DFT results

Calculations on Cs2ZrO3 in Cmcm, no. 63 with r2SCAN+rVV10 yield a density of 5.27 g cm⁻³, a signed distance to the hull of all other phases (positive above) of -82 meV/atom and a cohesive energy per atom of 5.41 eV atom⁻¹. As measured, it has a density of 5.2 g/cm³ (orthorhombic, theoretical (X-ray) density).
With r2SCAN+rVV10, we obtain for TlGaTe2 in I4/mcm a density of 7.18 g cm⁻³, a signed distance to the hull of all other phases (positive above) of -75 meV/atom and a cohesive energy per atom of 3.04 eV atom⁻¹.
With r2SCAN meta-GGA, we obtain for PbGe5O12 in P2 a density of 7.12 g cm⁻³, a signed distance to the hull of all other phases (positive above) of 71 meV/atom and a cohesive energy per atom of 4.74 eV atom⁻¹.
Calculations on HfNb4Mo in P4/mmm, no. 123 with DFT (PBEsol) yield a density of 10.13 g cm⁻³, a signed distance to the hull of all other phases (positive above) of 55 meV/atom and a DOS at the Fermi level of 1.22 per eV per atom.
Calculations on alpha-MgH2 with r2SCAN meta-GGA yield a density of 1.45 g cm⁻³, a signed distance to the hull of all other phases (positive above) of -265 meV/atom and a cohesive energy per atom of 2.39 eV atom⁻¹. In the lab, it shows a density of 1.45 g/cm³ (tetragonal, 298 K) and a cohesive energy of 658.3 kJ/mol (enthalpy of atomisation at 298 K).
With r2SCAN meta-GGA, we obtain for SrLa3Te4 in Pm-3m, no. 221 a density of 6.05 g cm⁻³, a signed distance to the hull of all other phases (positive above) of 23 meV/atom, a cohesive energy per atom of 4.70 eV atom⁻¹ and a DOS at the Fermi level of 0.54 per eV per atom.
Calculations on PdTc2O8 in P-4 with vdW-DF3-opt2 yield a density of 3.90 g cm⁻³ and a signed distance to the hull of all other phases (positive above) of 18 meV/atom.
Calculations on HfW2Be2C4 in P-3m1, no. 164 with HSE06 hybrid DFT yield a density of 11.79 g cm⁻³ and a signed distance to the hull of all other phases (positive above) of 190 meV/atom.
Calculations on Ca7MgPd in F-43m, no. 216 with r2SCAN meta-GGA yield a density of 2.01 g cm⁻³, a signed distance to the hull of all other phases (positive above) of 69 meV/atom, a cohesive energy per atom of 2.41 eV atom⁻¹ and a DOS at the Fermi level of 0.82 per eV per atom.
Calculations on CuAlSi2As4 in I-4, no. 82 with r2SCAN meta-GGA yield a density of 4.40 g cm⁻³, a signed distance to the hull of all other phases (positive above) of -5 meV/atom and a cohesive energy per atom of 3.78 eV atom⁻¹.
Calculations on HfGa2Al in P4/mmm, no. 123 with r2SCAN meta-GGA yield a density of 8.58 g cm⁻³, a signed distance to the hull of all other phases (positive above) of 67 meV/atom, a cohesive energy per atom of 4.31 eV atom⁻¹ and a DOS at the Fermi level of 0.38 per eV per atom.
With r2SCAN meta-GGA, we obtain for TiV5Si2 in P-4m2, no. 115 a density of 5.63 g cm⁻³, a signed distance to the hull of all other phases (positive above) of 63 meV/atom, a cohesive energy per atom of 5.14 eV atom⁻¹ and a DOS at the Fermi level of 1.23 per eV per atom.